First-principles data

hydroxylated α-Al<sub>2</sub>O<sub>3</sub> (0001) facet with bridge-bonded OH at a surface concentration of 15.3/nm², Al atom (in AlHO; bonded to O, and to 3 O of the surface) of the adsorbed product of the step (O)2AlCl* + H2O → (O)2Al(OH)* + HCl (earlier: AlCl3 monomer binds at O-H and loses Cl as HCl, then the grafted group loses Cl as HCl to another O-H), surface coverage 0.73 nm⁻²; PBEsol ΔSCF on r2SCAN+rVV10 geometries (remark: its lab check passed, but had no case like this; the product may have lower forms); core-level Al 2p3/2 binding-energy shift (relative to the substrate's own line) 0.05 eV
N replacing O near the interface between an Al<sub>2</sub>O<sub>3</sub> overlayer and Al<sub>0.25</sub>Ga<sub>0.75</sub>N(0001), 1.1 Å inside the a-Al<sub>2</sub>O<sub>3</sub> layer, measured from interface 2 with the N-face (000-1) of Al<sub>0.25</sub>Ga<sub>0.75</sub>N, site bonded to 3 Al atoms; TASK (remark: one site in one model; the same calculation in HSE06 missed its lab check); effective correlation energy U (charge 0) 1.47 eV
baddeleyite-type HfO<sub>2</sub>, S–Ti complex (S<sub>O</sub>–Ti<sub>Hf</sub>), charge +1, spin 1/2, on the O site with 3 Hf at a mean 2.08 Å, about C1 symmetry, nucleus: Hf with 6 O at 2.03 to 2.21 Å and 1 S at 2.87 Å, 2.87 Å from the atom with the most spin; PBEsol on HSE06 geometries (remark: this charge is never the stable one; the isotropic part lacks core polarization); isotropic ¹⁷⁷Hf hyperfine coupling a 11.5 MHz; axial ¹⁷⁷Hf hyperfine coupling b (A∥ = a + 2b) 3.90 MHz
CF<sub>2</sub> on α-quartz SiO<sub>2</sub>(10-10) bearing 7.6 vicinal silanols per nm², coverage 0.76 per nm², reacted: CHOF2 (with OH from the surface, on Si); ωB97M-V//r2SCAN+rVV10 (remark: the same calculation in r2SCAN+rVV10 missed its lab check; other products may be lower); reactive adsorption energy from the gas (negative if exothermic) -1.00 eV